Computed values

[r2SCAN meta-GGA] hexagonal YTh2 (P6/mmm), (10-11) face: workfunction = 3.27 eV
[r2SCAN meta-GGA] rhombohedral Y3AlO6 (R-3), (21-34) face: specific surface energy = 1.34 J/m²
[r2SCAN meta-GGA] LiZn2BS4 (I-42m): density = 3.32 g/cm^3, signed distance to the hull of all other phases (positive above) = 11 meV/atom, E_coh per atom = 3.76 eV/atom
[r2SCAN+rVV10] trigonal Pt3Rh4Se11S2 (P3): calculated band gap Eg = 0.00 eV